According to DFT (r2SCAN), Gd₄Al₄O₁₁ [Pm] has a maximum atomic magnetic moment μ_max of 6.88 μ_B, a saturation magnetization of 0.00 T and an E(lowest non-FM order) − E(FM) of -3 meV per magnetic atom. According to DFT (r2SCAN), HfTiOs₂ [Fm3̄m] has a G of 129 GPa and a Young's modulus of 330 GPa. At the DFT (r2SCAN) level, the (02-21) surface of Zr6N7 [R-3] shows a γ_surf of 1.59 J/m². At the r2SCAN with the coupling to phonons level, Cu7Be6 [R-3m] (spin-orbit: if heavy) shows a γ (r2SCAN, with SOC correction if any) of 14.62 mJ/(mol K²).